Computed values

formula, case, functional, H–Cl separation for the bond created by the reaction [Å], H-Cl Mayer bond order (bond formed by the reaction)
encounter complex in the gas-phase protolytic reaction of ReCl5 with HCOOH yielding Re(HCOO)Cl4 and HCl, 2S+1 = 3, ωB97X-V, 1.99, 0.19
TS of the protolysis MoO(NH2)2Cl2(g) + NH3(g) → MoO(NH2)3Cl(g) + HCl(g), "singlet PES, step 2/2", ωB97X-D3(BJ), 1.44, 0.71
the reactant complex of the gas-phase protolysis Ti(CH3)Cl3 + HCOOH → Ti(HCOO)(CH3)Cl2 + HCl, singlet, ωB97X-D3(BJ), 2.06, 0.16
encounter complex in the gas-phase protolytic reaction of Al(CH3)2Cl with CH3CH2OH yielding Al(CH3CH2O)(CH3)2 and HCl, multiplicity = 1, ωB97X-D3(BJ), 3.58, 0.00
pre-reaction complex of the gas-phase protolysis ZrCl4 + CH3C(O)OH → Zr(CH3C(O)O)Cl3 + HCl, multiplicity = 1, ωB97X-D3(BJ), 2.11, 0.14